compound; space group; system; functional; result
Zr2TaNb5N5; Pmm2; -; r²SCAN; "lattice constant a 4.413 Å; lattice constant b 4.435 Å; lattice constant c 8.744 Å"
Pd2Si; P31m; Al dopant on a Si site (site 2 of 2), 1 in every 9 substituted; r²SCAN; "lattice constant a 6.485 Å; lattice constant c 3.517 Å; mean distance from the doped site to its 9 nearest neighbours 2.520 Å; change in volume per atom 0.567 %"
Ga2PSb; P3m1; Te substituting for Sb, 1 in 9; PBEsol; "lattice constant a 4.078 Å; lattice constant c 6.733 Å; mean distance from the doped site to its 4 nearest neighbours 2.681 Å; change in volume per atom 0.421 %"
IrNiGe2; Pmn21; -; PBE; "lattice constant a 3.632 Å; lattice constant b 5.388 Å; lattice constant c 6.140 Å; density 10.95 g/cm³; mean distance to the nearest neighbour 2.430 Å; shortest distance between two atoms 2.430 Å"
InAl4P3As2; Cm; Ge substituting for P (next to 4 Al), 1 in 9; PBE; "lattice constant a 6.994 Å; lattice constant b 4.041 Å; lattice constant c 16.59 Å; mean distance from the doped site to its 4 nearest neighbours 2.487 Å; change in volume per atom 1.118 %"
orthorhombic perovskite ScAlO3; -; Y dopant on a Sc site, 1 in every 8 substituted; PBEsol; "lattice constant a 5.246 Å; lattice constant b 7.229 Å; lattice constant c 4.957 Å; mean distance from the doped site to its 8 nearest neighbours 2.342 Å; change in volume per atom 1.301 %"
As2S2Te; I41md; -; r²SCAN+D3(BJ); "lattice constant a 6.372 Å; lattice constant c 13.59 Å; density 4.111 g/cm³; mean distance to the nearest neighbour 2.356 Å; mean distance from Te to its 2 nearest neighbours 2.723 Å"
Fe6PtNi; P-6m2; -; r²SCAN; "lattice constant a 5.128 Å; lattice constant c 4.417 Å; density 9.720 g/cm³; mean distance to the nearest neighbour 2.539 Å; mean distance from Fe to its 12 nearest neighbours 2.613 Å"